Within harmonic transition-state theory on RPBE//rev-vdW-DF2, the reaction Rh(CH2CHCHCH)(Cp)* → Rh(Cp)* + CH2CHCHCH* on Rh(100) (remark: an adsorbate's ring lies on the surface, and has nearly left its metal; the barrier may be too low, as DFT didn't follow the whole path) is found to have a log10 of the forward rate constant in s⁻¹ at 200 °C of 6.2, a log10 of the forward rate constant in s⁻¹ at 300 °C of 7.5 and a log10 of the forward rate constant in s⁻¹ at 400 °C of 8.4.